cubic TiNiCu₂ (space group No. 216) by DFT-HSE06 -> enthalpy of formation -0.08 eV atom⁻¹
tetragonal CaZnBiSb (space group No. 139) by r2SCAN-L (remark: doubtful: it includes the strain energy of another functional's geometry) -> enthalpy of formation -0.49 eV atom⁻¹
rhombohedral RbBe₄P₃ (space group No. 166) by MACE-MPA-0 (machine-learned potential) -> enthalpy of formation -0.33 eV atom⁻¹
CuSnO3 (space group R-3) by r2SCAN+rVV10 (remark: doubtful: it includes the strain energy of another functional's geometry) -> enthalpy of formation -1.38 eV atom⁻¹
tetragonal ScMnGa (space group No. 129) by DFT (LDA) -> enthalpy of formation -0.31 eV atom⁻¹
Rb2SnSe2O8 (space group R-3m) by revTPSS -> enthalpy of formation -1.15 eV atom⁻¹
CdHgMn2S4 (space group I-42m) by DFT-PBEsol -> enthalpy of formation -0.40 eV atom⁻¹
trigonal Pd₂AuCuSn₄ (space group No. 162) by MACE-MPA-0 (machine-learned potential) -> enthalpy of formation -0.31 eV atom⁻¹
monoclinic CaWO₃ (space group No. 14) by SCAN+rVV10 (remark: doubtful: it includes the strain energy of another functional's geometry) -> enthalpy of formation -2.38 eV atom⁻¹
AuSn2Bi (space group P4/mmm) by BLYP -> enthalpy of formation 0.13 eV atom⁻¹
C20H12I2N4O4 (space group Cc) by PBEsol+D3 (remark: doubtful: it includes the strain energy of another functional's geometry) -> enthalpy of formation -0.09 eV atom⁻¹
orthorhombic Cr₂Te (space group No. 63) by DFT-PBEsol (remark: doubtful) -> enthalpy of formation 0.28 eV atom⁻¹